Calculated properties

## mercury(II) selenide (P1, triclinic)
r2SCAN+rVV10 results
density: 7.94 g/cm³
energy above competing phases: 47 meV/atom
cohesive energy: 1.93 eV/atom
measured: HgSe (F-43m): density 8.25 g/cm³ (300 K), cohesive energy 1.82 eV per atom (298 K)

## HfLuBa₂HO₅ (P4/mmm, tetragonal)
DFT (r2SCAN) results
density: 7.81 g/cm³
cohesive energy: 6.27 eV/atom

## LiBeSb (F-43m)
r2SCAN+rVV10 results
density: 4.54 g/cm³
energy above competing phases: -13 meV/atom
cohesive energy: 3.11 eV/atom

## NaSr7Ti8N16 (P4mm)
DFT (r2SCAN) results
density: 4.47 g/cm³
energy above competing phases: 42 meV/atom
cohesive energy: 5.50 eV/atom
states at Fermi level: 0.29 per eV per atom

## V₁₇S₃₂ (R3m, rhombohedral)
DFT (r2SCAN) results
density: 3.56 g/cm³
energy above competing phases: 33 meV/atom
cohesive energy: 4.61 eV/atom

## 1T-titanium disulphide (P3̄m1, trigonal)
r2SCAN+D4 results
density: 3.18 g/cm³
energy above competing phases: -28 meV/atom
measured: density 3.21 g/cm³ (polycrystal)

## Al₄CdAs₂S₄ (C222, orthorhombic)
r2SCAN+rVV10 results
density: 3.34 g/cm³
energy above competing phases: 51 meV/atom
cohesive energy: 4.06 eV/atom

## Sn₂Zr (Fddd, orthorhombic)
DFT (r2SCAN) results
density: 7.97 g/cm³
energy above competing phases: -42 meV/atom
states at Fermi level: 0.34 per eV per atom

## spinel cobalt rhodium oxide
r2SCAN+U results
density: 7.04 g/cm³
energy above competing phases: -44 meV/atom

## Ba16Ga6O (C2)
DFT (r2SCAN) results
density: 4.48 g/cm³
energy above competing phases: 23 meV/atom
cohesive energy: 2.76 eV/atom
states at Fermi level: 0.59 per eV per atom

## KSbTe₂ (Fd3̄m, cubic)
r2SCAN+rVV10 results
density: 4.96 g/cm³
energy above competing phases: 28 meV/atom
cohesive energy: 2.76 eV/atom

## Au₂Pt₃ (R3̄m, rhombohedral)
DFT (r2SCAN) results
density: 20.20 g/cm³
energy above competing phases: 34 meV/atom
cohesive energy: 4.74 eV/atom
states at Fermi level: 1.03 per eV per atom

## hafnium pyroarsenate (P1̄, triclinic)
DFT (r2SCAN) results
density: 4.59 g/cm³
cohesive energy: 5.25 eV/atom

## Ti₇HfO₁₆ (P4̄2m, tetragonal)
DFT (r2SCAN) results
density: 4.54 g/cm³
energy above competing phases: 14 meV/atom
cohesive energy: 6.90 eV/atom

## Pt₂SrBaO₆ (P2₁/m, monoclinic)
DFT (r2SCAN) results
density: 8.02 g/cm³
energy above competing phases: 8 meV/atom
cohesive energy: 4.95 eV/atom

## Sb₈Te (P3̄m1, trigonal)
r2SCAN+D4 results
density: 6.88 g/cm³
energy above competing phases: 58 meV/atom
states at Fermi level: 0.61 per eV per atom

## MnZrGe (P4/nmm, tetragonal)
DFT (r2SCAN) results
density: 6.94 g/cm³
energy above competing phases: 43 meV/atom
cohesive energy: 4.93 eV/atom
states at Fermi level: 0.43 per eV per atom

## Pt₅CoCaSb (P4/mmm, tetragonal)
DFT (r2SCAN) results
density: 15.29 g/cm³
energy above competing phases: 141 meV/atom
cohesive energy: 5.14 eV/atom
states at Fermi level: 0.35 per eV per atom

## MgLi₂SiTe₂Se₂ (Pc, monoclinic)
DFT (r2SCAN) results
density: 3.67 g/cm³
energy above competing phases: 17 meV/atom
cohesive energy: 3.33 eV/atom

## Ti₁₆N₁₇ (P6̄m2, hexagonal)
DFT (r2SCAN) results
density: 5.31 g/cm³
energy above competing phases: 74 meV/atom
cohesive energy: 6.57 eV/atom
states at Fermi level: 0.37 per eV per atom

## Zr₂KSe₃S (Cmcm, orthorhombic)
r2SCAN+rVV10 results
density: 4.06 g/cm³
energy above competing phases: 92 meV/atom
cohesive energy: 5.04 eV/atom
states at Fermi level: 0.23 per eV per atom

## Ni2W4O11Te2 (I4/mmm)
DFT (r2SCAN) results
density: 7.14 g/cm³
energy above competing phases: 51 meV/atom
cohesive energy: 5.86 eV/atom
states at Fermi level: 0.20 per eV per atom

## AgBaC₄ (P6/mmm, hexagonal)
r2SCAN+rVV10 results
density: 4.84 g/cm³
energy above competing phases: 11 meV/atom
cohesive energy: 6.20 eV/atom
states at Fermi level: 0.31 per eV per atom

## Tm11Sb2Te20 (P2/m)
r2SCAN+rVV10 results
density: 7.01 g/cm³
energy above competing phases: 27 meV/atom
states at Fermi level: 0.25 per eV per atom